Compound  Symmetry  System  Functional  Remark  Result
Ca2FeSbO6  P21/c  Mn substituting for Fe, 1 in 4  r2SCAN meta-GGA  not the ground state  energy of substitution -0.9 eV
Ba2Mg2ScBi4  C2/m  -  mBEEF  -  density of states N(E) averaged over approximately E$_F$ ± 0.2 eV 0.230 states/eV per atom
GeIrTi  P-62c  -  TM  -  density of states N(E) averaged over approximately E$_F$ ± 0.4 eV 0.433 states/eV per atom
Al$_4$FeLa  Pmma  (001) facet, d$_{slab}$ = 20.7 Å  DFT-LDA  -  vacuum work function 3.3 eV
HfS$_8$Ti$_7$  P-6m2  -  r2SCAN meta-GGA  -  ΔH$_f$ -1.7 eV/atom
In3Al2N5  R-3m  neutral In vacancy (site 2 of 2), 40-atom cell, from the pure elements  DFT-LDA  doubtful: it includes the strain energy of another functional's geometry  ΔE$_f$ 4.2 eV
IrTa$_8$  I4/mmm  (110) facet, d$_{slab}$ = 6.8 Å  DFT (PBEsol)  -  density of states N(E) averaged over approximately E$_F$ ± 0.2 eV 0.936 states/eV per atom
BiPt$_2$Y$_2$  P4/mbm  (100) facet, d$_{slab}$ = 3.9 Å  DFT (PBEsol)  -  theoretical band gap 0.0 eV
AsMg$_2$P$_3$Si$_2$  C2  -  r2SCANh  -  theoretical largest gap near E$_F$ 2.030 eV; theoretical HOMO-LUMO gap 2.030 eV
Ba3Ti2SnO9  P-3m1  neutral O interstitial, 30-atom cell, from the pure elements  HSE06 hybrid DFT  doubtful: it includes the strain energy of another functional's geometry  ΔE$_f$ 1.9 eV
ZrTe  -  neutral Zr-on-Te antisite in a sheet, 36-atom cell  HSE12s  doubtful  ionisation energy 3.8 eV
Ir$_2$VZn  P4/mmm  substitutional Cu on the Zn site, 1-in-8 replacement  HSE12  -  density of states N(E) averaged over approximately E$_F$ ± 0.4 eV 0.394 states/eV per atom